DFT results

r²SCAN predicts that cubic BeHg3Te4 (P-43m, No. 215) (remark: doubtful: it includes the strain energy of another functional's geometry) has an enthalpy of mixing ΔH_mix from the F-43m end members HgTe and BeTe of 31.72 meV per atom.